| formula | case | theory | remark | result |
|---|---|---|---|---|
| bare ruthenium(0001) | reaction [C2H3O2]* + HfCp2Cl2 → Cl* + [C2H3O2]Hf(C5H5)2Cl* (HfCp2Cl2 = dichlorobis(cyclopentadienyl)hafnium) at a full inhibitor layer of acetic acid (bound by AcOH → C2H3O2* + ½ H2; 7.6 per nm²), less one molecule per cell,, A = 1.57 nm² per cell | optB88-vdW//r2SCAN+rVV10 | not checked against measurements | adsorbed-product state energy with respect to the isolated reactants -0.83 eV |
| reaction Mo(CH2CHCH2)Cp(CO)2* + O* → Mo(cyclo[CCHCHCHCH])(CH2CHCH2)(CO)2* + OH* on Mo(321) | - | optB88-vdW//rev-vdW-DF2 | this method puts whole depositions too far uphill | energy change of the surface reaction, each species adsorbed on its own -0.06 eV |